3C-silicon carbide in F4̄3m, no. 216, Cr_Si, 3C polytype, charge 0, spin 1, about Td symmetry, nucleus: Si with 4 C at 1.88 to 1.89 Å, 3.09 Å from the atom with the most spin, mean of 12 alike by PBEsol on HSE06 geometries (remark: the isotropic part lacks core polarization) => isotropic HFCC of ²⁹Si -17.0 MHz, b(²⁹Si) (A∥ = a + 2b) -1.12 MHz
c-silicon, In_Si–Crᵢ complex, charge +1, spin 2, about Cs symmetry, nucleus: Si with 4 Si at 2.32 to 2.42 Å and 1 Cr at 2.52 Å, 2.52 Å from the atom with the most spin, mean of 2 alike by r2SCAN on HSE06 geometries (remark: the isotropic part lacks core polarization) => isotropic HFCC of ²⁹Si 7.34 MHz, b(²⁹Si) (A∥ = a + 2b) 1.15 MHz